Br-terminated Si(100)-(2×1) (one Br per dimer atom), one impact of a neutral 5 eV F atom, incident along the normal, on a line that passes 0.93 Å from Br 2.1 Å above the top and 0.70 Å from Si at the top, slab at 0 K by r²SCAN molecular dynamics (remark: not checked against measurements; one trajectory, not a mean) -> N_broken (slab bonds, final) 0.00